DFT results

monoclinic zirconium dioxide, Se substituting for O (SeO), charge +1, spin 1/2, on the O site with 3 Zr at a mean 2.09 Å, about C1 symmetry, nucleus: Zr with 6 O at 2.03 to 2.25 Å and 1 Se at 2.95 Å, 2.95 Å from the atom with the most spin; PBEsol on HSE06 geometries (remark: this charge is never the stable one; the isotropic part is numerically unsure by about 3 MHz; the isotropic part lacks core polarization); isotropic component of the ⁹¹Zr hyperfine tensor: -5.84 MHz